compound  case  theory  remark  reaction energy (final less initial state) [eV]
regular hafnium-oxygen bond near the interface of amorphous HfO2 on amorphous InGaZn4O7  1.7 Å into the amorphous HfO2 from interface 2, total charge 0, reaction: among the atoms of Hf-O + HF, a step that breaks In-F, Zn-F, Hf-O, Hf-O and O-H and forms Zn-O, O-H, Hf-F and Hf-F  DFT-r2SCAN  one path at one site in one model; may include a change elsewhere in the stack; not checked against measurements  0.96
Si dangling bond back-bonded to one Ge, one O and one Si near the interface of HfO2/SiO2 on Si0.75Ge0.25(001) pseudomorphically strained to Si  0.6 Å into the Si0.75Ge0.25 from interface 1, the upper (001) face of Si0.75Ge0.25 against SiO2, total charge 0, reaction: Si-F + H2O → Si-OH + HF  DFT-HSE06  one path at one site in one model; the molecule starts bonded to another atom; not checked against measurements  1.88
oxygen vacancy near the Si4O5N2/Si(001) interface  4.7 Å into the amorphous Si4O5N2 from interface 1, total charge 0, reaction: among the atoms of Si-Si + a free H atom, a step that forms Si-H  HISS  one path at one site in one model; the start was held apart, and is no minimum; not checked against measurements  -3.39
O-vacancy defect near the interface of an amorphous Al2O3 film on amorphous InGaZnO4  0.2 Å into the amorphous InGaZnO4 from interface 1, total charge 0, reaction: the O vacancy + H2 → 2 H on its cations  DFT-r2SCAN  one path at one site in one model; not checked against measurements  0.46
near-interface N dangling bond with mixed back bonds (two Si, one Ga) for Si3N4 on polar-oriented GaN  1.3 Å into the amorphous Si3N4 from interface 1, the Ga face, (0001), of GaN against Si3N4, total charge 0, reaction: N• + H2 → N-H + H  LC-ωPBE  one path at one site in one model; the start was held apart, and is no minimum; the H2 is bound to the site; the released atom ends up bonded, not free; not checked against measurements  -0.72
trivalent Si center back-bonded to two Si atoms and one O atom near the Si(001)/SiO2 interface  1.2 Å into the Si from interface 1, total charge 0, reaction: Si• + H2O → Si-OH + H  DFT-r2SCAN  one path at one site in one model; the released atom ends up bonded, not free; an end point may not be fully relaxed; the path dips below its start; not checked against measurements  -0.75
O-vacancy defect near the interface of an amorphous SiO2 film on amorphous InGaZnO4  1.3 Å into the amorphous SiO2 from interface 2, total charge +1, reaction: among the atoms of Si-H-Si, a step that breaks In-O, Zn-O, Zn-O, O-Si and Si-H and forms In-O, Zn-O, Si-Si and O-H  DFT-HSE06  one path at one site in one model; an end point may not be fully relaxed; the path dips below its end; the products have a lower arrangement; not checked against measurements  2.80
regular Si-N bond near the interface of nitrided SiO2 on 4H-SiC(11-20)  0.8 Å into the 4H-SiC from interface 1, total charge 0, reaction: among the atoms of Si-N + H2O, a step that breaks Si-O and O-H and forms Si-O, Si-O and N-H  r2SCAN+rVV10  one path at one site in one model; not checked against measurements  0.58
O vacancy near the interface of monoclinic HfO2(001) on amorphous SiO2  2.2 Å into the amorphous SiO2 from interface 1, total charge 0, reaction: among the atoms of Si-Si + a free H atom, a step that breaks Si-Si and Si-O and forms Si-H  HISS  one path at one site in one model; not checked against measurements  -1.26
regular gallium-oxygen bond near the interface of amorphous HfO2 on amorphous InGaZnO4  1.4 Å into the amorphous InGaZnO4 from interface 2, total charge 0, reaction: among the atoms of Ga-O + H2, a step that breaks Ga-O and H-H and forms Ga-O, In-H, Zn-O and O-H  HISS  one path at one site in one model; not checked against measurements  -0.18
As DB (backed by 2 Ga) near the Al2O3/GaAs(001) interface (As-terminated GaAs)  0.7 Å into the GaAs from interface 1, the upper As-terminated (001) face of GaAs against Al2O3, total charge +1, reaction: As-H + H in a bond of the channel → bare As + H2  DFT-HSE06  one path at one site in one model; the bonds that change differ from those named; an end point may not be fully relaxed; the path dips below its start; the reactants have a lower arrangement; not checked against measurements  -0.83
N dangling bond (backed by two Si) near the interface of Si3N4 on the polar faces of Al0.25Ga0.75N  2.7 Å into the amorphous Si3N4 from interface 1, the metal face, (0001), of Al0.25Ga0.75N against Si3N4, total charge 0, reaction: N• + H2 → N-H + H  DFT-HSE06  one path at one site in one model; the dangling bond's spin starts on another atom; the released atom ends up bonded, not free; not checked against measurements  -1.69
dangling bond on an As atom back-bonded to one As, one Ga and one In, near the interface between Al2O3 and In0.5Ga0.5As(001) terminated by As  1.4 Å into the In0.5Ga0.5As from interface 2, the lower As-terminated (001) face of In0.5Ga0.5As against Al2O3, total charge 0, reaction: among the atoms of As• + HCl, a step that breaks As-H and forms As-H  DFT-HSE06  one path at one site in one model; the dangling bond's spin starts on another atom; not checked against measurements  -0.06
SiO2 on Si0.75Ge0.25(001) pseudomorphic to Si  Si dangling bond (backed by two Si and one Ge, a model of the Pb1 centre) near the interface, 1.0 Å into the Si0.75Ge0.25 from interface 1, total charge 0, reaction: Si-H + HF → Si-F + H2  DFT-r2SCAN  one path at one site in one model; the reactants have a lower arrangement; the products have a lower arrangement; not checked against measurements  0.02
regular hafnium-oxygen bond near the interface of amorphous HfO2 on amorphous InGa3Zn2O8  3.0 Å into the amorphous HfO2 from interface 1, total charge 0, reaction: Hf-O + H2 → Hf-H + H-O  DFT-HSE06  one path at one site in one model; the reactants have a lower arrangement; the products have a lower arrangement; not checked against measurements  0.08
a Ge dangling bond (backed by two Ge and one O) near the interface of GeO2 on Ge(001)  0.9 Å into the Ge from interface 1, total charge 0, reaction: Ge-H + H′2 → Ge-H′ + HH′  HISS  one path at one site in one model; an end point may not be fully relaxed; not checked against measurements  -0.16